Simulation summary

We ran r2SCAN on PbN₃I (P2₁/m, No. 11) and found that its mean I-site bond distance (CN = 16) is 3.620 Å.